Simulation summary

## trigonal yttrium trifluoride (space group P-3c1), (0001) facet, slab thickness = 6.9 Å
r²SCAN+SOC results
ionization energy: 9.23 eV